r2SCAN+SOC run on Sc-Rh-Au-Ag compound Sc₄RhAu₂Ag in R-3m, rhombohedral, (10-10) surface, slab thickness = 5.4 Å finished: density of states within about 0.2 eV of the Fermi energy = 0.798 states/eV per atom
PBEsol run on Hf-Ag-Zn compound Hf₂AgZn₂ in P4/mbm, tetragonal, (101) surface, slab thickness = 10.2 Å finished: density of states within about 0.2 eV of the Fermi energy = 0.799 states/eV per atom
PBEsol run on Pd-Cu-Sn compound Pd₂CuSn₄ in R-3m, rhombohedral finished: density of states within about 0.2 eV of the Fermi energy = 0.366 states/eV per atom
LDA run on Ca2Zn3Al in P63/mmc, (10-10) surface, 4.8 Å film (remark: doubtful) finished: density of states within about 0.2 eV of the Fermi energy = 0.800 states/eV per atom
PBEsol run on Y-Ir-In compound Y₂IrIn in P4/mmm, tetragonal, (110) surface, slab thickness = 4.9 Å finished: density of states within about 0.2 eV of the Fermi energy = 0.623 states/eV per atom
PBEsol run on Ir₃B₂ (iridium boride) in Fdd2, orthorhombic finished: density of states within about 0.2 eV of the Fermi energy = 0.586 states/eV per atom
r²SCAN run on Sc-Au-Zn-Ga compound Sc₂Au₄ZnGa in R-3m, rhombohedral, (11-20) surface, slab thickness = 9.2 Å finished: density of states within about 0.2 eV of the Fermi energy = 0.598 states/eV per atom
HSEsol run on Ru-Pt compound RuPt in P4/nmm, tetragonal, (110) surface, slab thickness = 3.8 Å finished: density of states within about 0.2 eV of the Fermi energy = 0.775 states/eV per atom
HSE03 run on Ca-Ni compound CaNi₂ in P6₃/mmc, hexagonal, (10-10) surface, slab thickness = 13.0 Å finished: density of states within about 0.2 eV of the Fermi energy = 0.639 states/eV per atom
PBEsol run on Mn-Fe compound Mn₃Fe in P6₃/mmc, hexagonal, (10-10) surface, slab thickness = 12.7 Å (remark: doubtful) finished: density of states within about 0.2 eV of the Fermi energy = 1.272 states/eV per atom, spin polarization P close to the Fermi level = -2.51 %, largest local spin magnetic moment μ_spin = 1.966 Bohr magnetons
HSE06 run on PtPd2Au in R-3m, (11-20) surface, 11.1 Å film finished: density of states within about 0.2 eV of the Fermi energy = 0.650 states/eV per atom
LDA run on Mn-Co-Pt-Ni compound MnCoPt₂Ni₂ in P2/m, monoclinic, (001) surface, slab thickness = 19.0 Å finished: density of states within about 0.2 eV of the Fermi energy = 1.343 states/eV per atom, spin polarization P close to the Fermi level = -1.74 %, largest local spin magnetic moment μ_spin = 3.213 Bohr magnetons